amorphous WO3 with 4.1 OH per nm² (a model of tungsten's native oxide), acetic acid adsorbed, 1.46 nm² cell, gas at 10 Pa
functional: transition-state theory on rev-vdW-DF2//r2SCAN+rVV10
remark: not checked against measurements; one patch of a glass that a learned potential made
log₁₀ of the equilibrium fractional surface coverage of the undissociated molecule at 250 °C, reactions excluded: -4.1

amorphous SiO2 with 4.1 OH per nm² plus the O-WF5* groups left by O-H* + WF6 → O-WF5* + HF, H2 adsorbed, supercell area 1.45 nm², p_gas = 10 Pa
functional: transition-state theory on ωB97M-V//r2SCAN+rVV10
remark: not checked against measurements; one patch of a glass that a learned potential made; the reference surface relaxed to a lower form; the slab has a lower form
log₁₀ of the equilibrium fractional surface coverage of the undissociated molecule at 250 °C, reactions excluded: -7.6

bare Ru(0001), H2O adsorbed on a full inhibitor layer of bis(dimethylamino)dimethylsilane (bound by SiMe2(NMe2)2 → SiC6H17N2* + ½ H2; 1.9 per nm²), 1.57 nm² cell, gas at 10 Pa
functional: transition-state theory on optB88-vdW//r2SCAN+rVV10
remark: r2SCAN+rVV10 missed its lab check on layers' densities and losses; the reference surface relaxed to a lower form
log₁₀ of the equilibrium fractional surface coverage of the undissociated molecule at 250 °C, reactions excluded: -7.4

a-Al2O3 (7.2 OH/nm²), MoCl5 adsorbed on a full inhibitor layer of pyrrole (bound by pyrrole + OH* → C4H4N* + H2O; 2.7 per nm²), supercell area 1.11 nm², p_gas = 10 Pa
functional: transition-state theory on r2SCAN+rVV10
remark: not checked against measurements; one patch of a glass that a learned potential made; the slab has a lower form; with estimated vibrations
log₁₀ of the equilibrium fractional surface coverage of the undissociated molecule at 400 °C, reactions excluded: -4.8

bare (111) face of copper, trichloro(cyclopentadienyl)hafnium adsorbed, supercell area 0.88 nm², p_gas = 10 Pa
functional: transition-state theory on r2SCAN+rVV10
log₁₀ of the equilibrium fractional surface coverage of the undissociated molecule at 250 °C, reactions excluded: -3.4

bare (110) face of tungsten, HfI4 adsorbed on a full inhibitor layer of trimethoxy(propyl)silane (bound by Si(nPr)(OMe)3 → SiC5H13O2* + CH2O* + ½ H2; 2.0 per nm²), less one molecule per cell,, supercell area 1.48 nm², p_gas = 10 Pa
functional: transition-state theory on rev-vdW-DF2//r2SCAN+rVV10
remark: not checked against measurements; its electronic state is in doubt; the reference layer relaxed to a lower form; with estimated vibrations
log₁₀ of the equilibrium fractional surface coverage of the undissociated molecule at 250 °C, reactions excluded: 0.0

a-Ta2O5 (4.7 OH/nm²), H2 adsorbed on a full inhibitor layer of acetylacetone (enol) (bound by Hacac + OH* → C5H7O2* + H2O; 3.1 per nm²), supercell area 1.27 nm², p_gas = 10 Pa
functional: transition-state theory on optB88-vdW//r2SCAN+rVV10
remark: r2SCAN+rVV10 missed its lab check on layers' densities and losses; one patch of a glass that a learned potential made; the slab has a lower form
log₁₀ of the equilibrium fractional surface coverage of the undissociated molecule at 250 °C, reactions excluded: -6.9

bare Mo(110), MoO2Cl2 adsorbed on a full inhibitor layer of trimethoxy(phenyl)silane (bound by SiPh(OMe)3 → SiC9H13O3* + ½ H2; 1.3 per nm²), less one molecule per cell,, 1.54 nm² cell, gas at 10 Pa
functional: transition-state theory on optB88-vdW//r2SCAN+rVV10
remark: not checked against measurements; with estimated vibrations
log₁₀ of the equilibrium fractional surface coverage of the undissociated molecule at 400 °C, reactions excluded: 0.0

amorphous Si3N4 with 4.3 NH2 and 4.3 NH per nm², SiH3Cl adsorbed, 1.16 nm² cell, gas at 10 Pa
functional: transition-state theory on rev-vdW-DF2//r2SCAN+rVV10
remark: not checked against measurements; one patch of a glass that a learned potential made; the slab has a lower form
log₁₀ of the equilibrium fractional surface coverage of the undissociated molecule at 250 °C, reactions excluded: -6.1

a-HfO2 (6.7 OH/nm²), HfCl4 adsorbed on a full inhibitor layer of butanethiol (bound by BuSH + OH* → C4H9S* + H2O; 3.3 per nm²), less one molecule per cell,, supercell area 1.19 nm², p_gas = 10 Pa
functional: transition-state theory on ωB97M-V//r2SCAN+rVV10
remark: not checked against measurements; one patch of a glass that a learned potential made; with estimated vibrations
log₁₀ of the equilibrium fractional surface coverage of the undissociated molecule at 250 °C, reactions excluded: 0.0

hydroxylated m-ZrO2(-111) surface (4.5 bridging OH/nm²), tricarbonyl(trimethylenemethane)ruthenium adsorbed on a full inhibitor layer of bis(dimethylamino)dimethylsilane (bound by SiMe2(NMe2)2 + H* → SiC4H12N* + C2H7N; 2.3 per nm²), less one molecule per cell,, supercell area 1.33 nm², p_gas = 10 Pa
functional: transition-state theory on optB88-vdW//r2SCAN+rVV10
remark: not checked against measurements; with estimated vibrations
log₁₀ of the equilibrium fractional surface coverage of the undissociated molecule at 250 °C, reactions excluded: -2.7

dimerized Si(100)-(2×1) surface saturated with one H atom per dimer atom, dichlorobis(cyclopentadienyl)hafnium adsorbed, supercell area 1.18 nm², p_gas = 10 Pa
functional: transition-state theory on HSE06-D3(BJ)//r2SCAN+rVV10
remark: not checked against measurements
log₁₀ of the equilibrium fractional surface coverage of the undissociated molecule at 250 °C, reactions excluded: -7.3

bare TiN(100), tricarbonyl(2,3-dimethylbutadiene)ruthenium adsorbed on a full inhibitor layer of butanethiol (bound by BuSH → C4H9S* + ½ H2; 5.6 per nm²), less one molecule per cell,, 1.78 nm² cell, gas at 10 Pa
functional: transition-state theory on optB88-vdW//r2SCAN+rVV10
remark: not checked against measurements; its electronic state is in doubt; the reference layer relaxed to a lower form; with estimated vibrations
log₁₀ of the equilibrium fractional surface coverage of the undissociated molecule at 250 °C, reactions excluded: -9.2

bare (111) face of platinum, (1-ethyl-1,4-cyclohexadiene)(ethylbenzene)ruthenium adsorbed, supercell area 1.07 nm², p_gas = 10 Pa
functional: transition-state theory on optB88-vdW//r2SCAN+rVV10
remark: not checked against measurements; crowded by its periodic images; its electronic state is in doubt; the adsorbed molecule has a nearly broken bond
log₁₀ of the equilibrium fractional surface coverage of the undissociated molecule at 250 °C, reactions excluded: 0.0

bare C54-TiSi2(001) slab, (cyclopentadienyl)tris(dimethylamido)hafnium adsorbed, supercell area 1.57 nm², p_gas = 10 Pa
functional: transition-state theory on optB88-vdW//r2SCAN+rVV10
remark: not checked against measurements; the adsorbed molecule has a nearly broken bond; the slab has a lower form
log₁₀ of the equilibrium fractional surface coverage of the undissociated molecule at 250 °C, reactions excluded: 0.0